First-principles data

- orthorhombic LiLaCd₄ (space group Pmma): PET-OMAD-S (machine-learned potential) G_VRH 11.90 GPa, E_VRH 32.94 GPa, highest Γ-point phonon frequency of the simulation cell 401.0 cm⁻¹, Poisson's ratio (Voigt–Reuss–Hill average) 0.384, polycrystalline longitudinal sound velocity 2.928 km s⁻¹, polycrystalline transverse sound velocity 1.270 km s⁻¹
- orthorhombic silica (space group P2₁2₁2₁): MACE-MPA-0 (machine-learned potential) formation enthalpy -2.98 eV/atom [expt.: SiO2 (trigonal, P3121): formation enthalpy -910.86 kJ/mol (298 K)]
- Al3BN2P2 (space group P-4m2), neutral N vacancy, 64-atom cell: DD-r2SCANH calculated largest energy gap near the Fermi level 0.937 eV, calculated energy separation between the highest filled and lowest empty states 0.937 eV, net spin magnetisation per cell 1 μ_B
- rhombohedral TaS₂H (space group R3m), 2D slab, 4 layers: HSE12 (remark: doubtful) E_vac − E_CBM 3.77 eV
- monoclinic AsSe₂ (space group C2/m), 2D slab, 3 layers: optB88-vdW CBM effective mass 0.24 m₀
- tetragonal PtRu₄Sc₅ (space group P4/mmm): PET-OMat-S (machine-learned potential) formation enthalpy -0.68 eV/atom
- orthorhombic Sc₃Te₄ (space group Cmmm): HSE mean density of states in a window of roughly ±0.4 eV centred on E_F 0.319 states/eV per atom
- WMo2VS8 (space group P3m1), As substituting for S (site 4 of 8), 1 in 24: rVV10 mean density of states in a window of roughly ±0.4 eV centred on E_F 0.213 states/eV per atom, DOS spin polarization near E_F 9.79 %, net spin magnetisation per cell 2.427 μ_B, maximum local spin moment 0.710 μ_B
- cubic MoYRa₂O₆ (space group Fm3̄m): r²SCAN a 8.475 Å, ρ_calc 7.997 g/cm^3, mean distance to the closest neighbouring atom 2.210 Å, minimum nearest-neighbour distance 1.977 Å
- trigonal ZnCuPtY₃Mg₃ (space group P3), neutral Mgᵢ defect, 27-atom cell: r²SCAN mean density of states in a window of roughly ±0.4 eV centred on E_F 0.632 states/eV per atom
- (110)-oriented tetragonal ZnRu₃Si₂ surface (space group P4/mmm), 8.2 Å film: vdW-DF-C09 mean density of states in a window of roughly ±0.2 eV centred on E_F 0.749 states/eV per atom
- alpha-tin, Cr_{Sn} defect, 1 in 32: BEEF-vdW mean density of states in a window of roughly ±0.4 eV centred on E_F 0.213 states/eV per atom, maximum local spin moment 3.475 μ_B